Calculations on BaMg4Zn4 [P4_2/nmc, #137] with DFT-r2SCAN yield a N(EF) of 0.48 per eV per atom.
With DFT-r2SCAN, we obtain for Mn2Co2Al7 [C2/m, #12] a N(EF) of 0.25 per eV per atom.
With DFT-r2SCAN, we obtain for CoFeS4 [P2/m, #10] a magnetic moment per atom of 0.17 Bohr magnetons per atom.
With r2SCAN+rVV10, we obtain for mercury(II) sulfide [P4_2/mnm, #136] a first-neighbor distance r(Hg–S) of 2.50 angstrom.
Calculations on Ba3Au4Zn2 [C2/m, #12] with DFT-r2SCAN yield an interband ε2 at 3 eV of 4.9 and an interband ε2 at 5 eV of 5.5.
With DFT-r2SCAN, we obtain for MgAu14Ge [Amm2, #38] a number of 5d electrons per gold atom in filled states of 9.8, an occupied Au 5d band center relative to the Fermi level of -4.34 eV, a number of 4s electrons per germanium atom in filled states of 1.8, an occupied Ge 4s band center relative to the Fermi level of -8.23 eV, a number of 4p electrons per germanium atom in filled states of 3.1 and an occupied Ge 4p band center relative to the Fermi level of -3.98 eV.
With DFT-r2SCAN, we obtain for Sc6Sn2P [P-62m, #189] an unscreened Drude plasma energy of 2.13 eV, a minimum Drude plasma frequency over polarization directions of 1.69 eV, a ħω of the lowest plasmon of 15.06 eV, an αs (opaque sample) of 51 %, a luminous transmittance T_lum for a 10 nm thin film of 32 % and a hyperbolic spectral bandwidth Δ(ħω) of 0.00 eV.
With r2SCAN+U, we obtain for YTiSi2O7 [C2] a number of 2p electrons per oxygen atom in filled states of 5.1 and a VBM-referenced center of mass of the occupied O 2p partial DOS of -4.95 eV.